Computed values

crystal; space group; system; method; remark; result
the reaction CH3CHCH2* → CH3CHCH* + H* on Si-terminated NbSi2(10-12); -; -; harmonic transition-state theory on RPBE//rev-vdW-DF2; -; "log10 of the forward rate constant in s⁻¹ (200 °C) 5.4; log10 of the forward rate constant in s⁻¹ (300 °C) 6.8; log10 of the forward rate constant in s⁻¹ (400 °C) 7.8; log10 of the backward rate constant in s⁻¹ (300 °C, per site at unit coverages) 3.5; log10 of the reaction probability per collision from the gas (300 °C) -9.5"
a-Al₂O₃/a-In₃GaZn₂O₈ interface with a nearby oxygen vacancy; -; a-Al₂O₃ side, 2.0 Å from interface 1, local coordination 2 Al + 1 In; HSE; "one site in one model; shallow levels aren't counted; a nearby site is lower; a lower state of another sort isn't counted; a lower structure may be missing"; stable charge across the gap of amorphous In3GaZn2O8 2 e
2H-WSe₂ (space group P63/mmc) with Nb replacing 3.12% of the W atoms (5.0×10²⁰ cm⁻³); -; undoped r2SCAN+rVV10 cell shape and volume, layered bulk with periodically placed neutral dopants; r²SCAN on r²SCAN+rVV10 geometries; not checked against measurements; change from spin-orbit coupling in the Fermi level's depth in the band (undoped host with as many holes in rigid bands) -0.053 eV
amorphous Ga-Zn oxide (Ga:Zn = 1:1); -; O atom (bonded to 1 Ga and 3 Zn at 1.84 to 2.03 Å), defect-free, quenched sample 1; r²SCAN; "such values missed their lab check; a learned potential made the glass"; "quadrupole coupling C_Q of ¹⁷O 1.84 MHz; field-gradient asymmetry η 0.85"
amorphous Al₂O₃ surface bearing 7.2 OH groups per nm²; -; "trimethylgallium adsorbed on a full inhibitor layer of (dimethylamino)trimethylsilane (bound by SiMe3(NMe2) + H* → SiC3H9* + C2H7N; 2.7 per nm²), less one molecule per cell,, 1.11 nm² supercell, gas pressure 10 Pa"; transition-state theory on r²SCAN+rVV10; "not checked against measurements; one patch of a glass that a learned potential made; the slab has a lower form; with estimated vibrations"; log10 of the equilibrium fractional coverage by the intact molecule, ignoring reactions (250 °C) -3.3
unpassivated, adsorbate-free Si(001) surface, 2×1; -; "reaction GeH3Cl(g) → GeH3* + Cl* (dissociative adsorption; the two halves go to facing atoms of two dimer rows) at whichever two nearby dimer atoms give the lowest path (bare Si and bare Si), A = 2.36 nm² per surface cell"; r²SCAN+rVV10; the saddle may be that of another motion; "Ge-Si distance at the transition state (a bond that the reaction forms) 3.71 Å; Cl-Si distance at the transition state (a bond that the reaction forms) 2.41 Å; Ge-Cl distance at the transition state (a bond that the reaction breaks) 2.24 Å; lower bound on the transition state's imaginary frequency 29 cm-1"
SiC (polytype 3C, space group F-43m, dopant Sb, C-site dopant occupancy 3.7%, concentration 1.8×10²¹ cm⁻³); -; periodically doped with neutral impurities, r2SCAN cell parameters from before doping, excluding SOC; TASK on r²SCAN geometries; not checked against measurements; "band velocity relative to the undoped band's (corrected for the array's band folding, at the Fermi surface) 1; spectral weight kept by the unfolded band (at the Fermi surface) 80 %; share of the band on Sb (at the Fermi surface) 5.5 %; share of the band on the replaced atom before doping (at the Fermi surface) 1.1 %"
wurtzite AlN; P63mc; C on N's site next to O on N's site, in its lowest form at each charge; r²SCAN; "its two charges lie on unlike sites or axes; not checked against measurements"; "transition level above valence band (+1/0) 0.70 eV; pressure coefficient of the transition level's height above the valence band (+1/0) 0 meV/GPa; pressure coefficient of the transition level's depth below the conduction band (+1/0) 42 meV/GPa"
individual Mo atom on a free-standing 1H-MoTe₂ monolayer in which O occupies one Te site of the upper Te plane; -; at the highest point of the minimum-energy path through the sheet; r²SCAN+rVV10; -; deformation energy of the sheet 1.97 eV
tetragonal (P42/nmc) phase of HfO₂ doped with Al on 12.5% of cation sites, with 3.12% of the O sites vacant for charge compensation; -; cell and ions relaxed to zero stress, single Hf₂₈Al₄O₆₂ SQS cell; HSE; "the same calculation in r2SCAN+rVV10 missed its lab check; the tetragonal cell is distorted, and is tetragonal only on average"; "mean static permittivity (at fixed strain) 27.8; lowest principal static permittivity (at fixed strain) 17.8; middle principal static permittivity (at fixed strain) 27.2; highest principal static permittivity (at fixed strain) 38.4"
bare Ir(111) surface; -; reaction H2O → OH* + H* (dissociative adsorption), A = 1.02 nm² per surface cell; r²SCAN+rVV10; -; "H-O distance at the transition state (a bond that the reaction breaks) 1.48 Å; lower bound on the transition state's imaginary frequency 959 cm-1"
LaYbO₃ with the perovskite structure; -; orthorhombic Pnma, pseudocubic axes a ≤ b ≤ c, single domain at 0 K, cell clamped at its zero-stress geometry; GGA-PBEsol; -; "static permittivity along a 29.1; static permittivity along b 29.1; static permittivity along c 39.6"
gas-phase unimolecular decomposition of the Sn(NCO)₄ cation to the Sn(NCO)₃ cation and neutral NCO; -; -; ωB97M-V//ωB97X-D3(BJ); not checked against measurements; dissociation energy at 0 K 1.26 eV
gas-phase ion-pair formation e⁻ + PdCp(NH2) → Pd(NH2)⁺ + Cp⁻ + e⁻; -; -; ωB97M-V//ωB97X-D3(BJ); not checked against measurements; thermochemical threshold energy at 0 K 8.07 eV
amorphous InGaZnO4; -; O atom (bonded to 2 In and 2 Ga at 1.86 to 2.34 Å), defect-free, quenched sample 5; r²SCAN; "such values missed their lab check; a learned potential made the glass"; "quadrupole coupling C_Q of ¹⁷O 3.21 MHz; field-gradient asymmetry η 0.32"
vacancy-compensated Al-doped Pca2₁ ZrO₂, Al on 6.25% of cation sites and vacancies on 1.56% of O sites; -; (001) growth plane, -1% biaxial strain, disorder represented by a single quasi-random Zr₃₀Al₂O₆₃ supercell; LDA; not checked against measurements; "lattice constant a 5.138 Å; lattice constant b 4.950 Å; lattice constant c 5.052 Å"
an isolated pair of neutral Rb and Zr atoms; -; lowest electronic state found, positive if the Zr end is positive; scalar-relativistic r²SCAN; -; "dipole moment (0.3 Å apart) -1.15 D; dipole moment (0.35 Å apart) -0.60 D; dipole moment (0.4 Å apart) -0.69 D; dipole moment (0.45 Å apart) 0.01 D; dipole moment (0.5 Å apart) -0.66 D; dipole moment (0.6 Å apart) -0.84 D"
amorphous HfO₂ bearing 6.7 OH groups per square nanometer; -; "Hf atom (in C11H24HfN3; bonded to 3 N and 5 C, and to 2 O of the surface) of reacted HfCp(NMe2)3 (split into C9H17HfN2 (on O) and C2H7N (with H from the slab, with no bond to the surface)), adsorbed at an areal density of 0.84/nm²"; PBEsol ΔSCF on r²SCAN+rVV10 geometries; "its lab check passed, but had no case like this; one small patch, and a learned potential made the glass; other products may be lower; less sure for a transition metal in a compound"; core-level Hf 4f7/2 binding-energy shift (relative to the substrate's own line) -0.59 eV
the L12 Al3Sc(111) / 11.5 Cl atoms per nm² / L12 Al3Sc(111) junction; -; listed from the bottom up, close-packed rows parallel, the two leads aligned; r²SCAN; "an idealized interface; a lower structure may exist"; net Bader charge per area of the Cl -8.6 e/nm²
amorphous Al2O3 on SnO(001); -; "O atom (bonded to 4 Sn at 2.18 to 2.24 Å; 7.6 Å into the SnO from the interface) in a stack"; PBEsol ΔSCF on HSE06+D3(BJ) geometries; "atoms' shifts narrowly missed their lab check; one small model of the interface"; "core-level O 1s binding-energy shift (relative to the mean line inside the SnO) 0.00 eV; initial-state part of the O 1s shift (relative to the mean line inside the SnO) 0.00 eV; final-state (screening) part of the O 1s shift (relative to the mean line inside the SnO) 0.00 eV"
perovskite KNbO3; -; (001) film at -2% biaxial strain, space group P4mm, pseudocubic axes a ≤ b, single domain at 0 K and fixed strain; LDA; "the same calculation in r2SCAN+rVV10 missed its lab check; the cell is polar, so this may be a frozen ferroelectric's response"; "mean static permittivity 99.1; static permittivity normal to the film 18.6; static permittivity along a 139; static permittivity along b 140; static permittivity along c 18.6"
bare Ru(0001) surface; -; "reaction Ru(tmm)(CO)3 → Ru(tmm)(CO)2* + CO* (Ru(tmm)(CO)3 = tricarbonyl(trimethylenemethane)ruthenium) at a full inhibitor layer of pyridine (bound by pyridine → pyridine*; 2.5 per nm²), A = 1.57 nm² per cell"; optB88-vdW//r²SCAN+rVV10; "not checked against measurements; the inhibitors move aside, over an unknown barrier; the top may be a constrained point on the way into the layer"; "transition-state energy (relative to the separated reactants) 0.55 eV; shift of the transition-state energy by the inhibitor (inhibited less uninhibited surface, each at its best site) 3.70 eV"
layered hexagonal (held flat) Al0.67Sc0.33N with Ga on 8.33% of the cation sites; -; clamped to the wurtzite phase's (0001) plane at -1% biaxial strain, one quasi-random Al28Sc16Ga4N48 cell; LDA; not checked against measurements; energy relative to the wurtzite film 268.0 meV per formula unit
vacancy-compensated Be-doped Pca2₁ ZrO₂, Be on 6.25% of cation sites and vacancies on 3.12% of O sites; -; mechanically free, single Zr₃₀Be₂O₆₂ SQS, monodomain, long axis as 1, polarization as 3, sign of P taken from the fluorite reference; LDA; not checked against measurements; "elastic constant C11 359 GPa; elastic constant C22 352 GPa; elastic constant C33 349 GPa; elastic constant C23 123 GPa; elastic constant C13 115 GPa; elastic constant C12 144 GPa"
tetragonal (P42/nmc) ZrO₂ co-doped with Y on 12.5% and Ge on 6.25% of the cation sites, with compensating vacancies on 3.12% of the O sites; -; cell and ions relaxed to zero stress, single Zr₂₆Y₄Ge₂O₆₂ SQS cell; r²SCAN+rVV10; -; "density 5.942 g/cm³; effective polar phonon frequency 244 cm-1"
single Cl-for-O substitution in an amorphous oxide with cation composition In:Ga:Zn = 3:2:1; -; O site originally coordinated by Ga (1.84 Å) and two In (2.08 and 2.11 Å); HSE06 (relaxed in HSE06); "a learned potential made the glass; not checked against measurements; one site in one model"; "reaction energy of filling the O vacancy (negative if favourable) (from ½Cl2, charge 0 when empty and +1 when filled, Fermi level at the conduction band minimum) -1.60 eV; reaction energy of filling the O vacancy (negative if favourable) (from ½Cl2, charge +2 when empty and +1 when filled, Fermi level at the conduction band minimum) -0.99 eV"
reaction CBr₃⁺(g) → CBr₂⁺(g) + Br(g); -; -; ωB97M-V//ωB97X-D3(BJ); not checked against measurements; dissociation energy at 0 K 3.26 eV
ordered Hf₀.₅Zr₀.₅O₂; Pc; La-on-Hf substitution, polar orthorhombic phase, Hf and Zr in alternate (001) planes, charge 0, spin 1/2, about C1 symmetry, nucleus: O with 2 Hf at 2.05 to 2.13 Å and 1 Zr at 2.17 Å, 2.7 Å from the atom with the most spin; DD-PBE0 on HSE06 geometries; "a lower, rearranged state exists; the defect's images may have set the spin's place"; "isotropic ¹⁷O hyperfine coupling a -5.45 MHz; axial ¹⁷O hyperfine coupling b (A∥ = a + 2b) -6.56 MHz; quadrupole coupling eQVzz/h of ¹⁷O 1.03 MHz; net spin on the atom (in its Voronoi cell) 0.037 electrons"
hexafluorobutadiene adsorbed on bare rutile TiO2(110); -; coverage 0.87 per nm², intact; rev-vdW-DF2//r²SCAN+rVV10; "not checked against measurements; the gap nearly closes, so it's sensitive to the cell and method; depends on the slab's thickness"; adsorption energy (negative if bound) -1.24 eV
Sc₂RuIn; P4/mmm; single-crystalline, (001) top surface, I ∥ [100], specularity parameter p = 0 at all surfaces; r²SCAN + a Boltzmann size-effect model; "not checked against measurements; its bulk resistivity comes from a calculation that missed its lab check"; "thin-film resistivity at 295 K (5 nm thick) 27.4 μΩ cm; thin-film resistivity at 295 K (10 nm thick) 23.2 μΩ cm; thin-film resistivity at 295 K (20 nm thick) 20.7 μΩ cm"
InAs (F-43m) with B on 6.25% of the In sites (1.1×10²¹ cm⁻³); -; periodic array of neutral dopants, at the undoped r2SCAN+rVV10 lattice, no spin-orbit coupling; r²SCAN; "not checked against measurements; the doped cell is a semimetal"; "band velocity relative to the undoped band's (corrected for the array's band folding, conduction band, at the level that one electron per dopant would reach) 0.92; spectral weight kept by the unfolded band (conduction band, at the level that one electron per dopant would reach) 80 %; share of the band on B (conduction band, at the level that one electron per dopant would reach) 4.6 %; share of the band on the replaced atom before doping (conduction band, at the level that one electron per dopant would reach) 3.4 %"
an isolated pair of neutral As and Cd atoms; -; lowest electronic state found, head-on collision, by centre-of-mass energy; scalar-relativistic MP2; not checked against measurements; "distance of closest approach (at 1 eV) 2.180 Å; distance of closest approach (at 3 eV) 1.932 Å; distance of closest approach (at 10 eV) 1.648 Å; distance of closest approach (at 30 eV) 1.393 Å; distance of closest approach (at 100 eV) 1.123 Å; distance of closest approach (at 300 eV) 0.893 Å"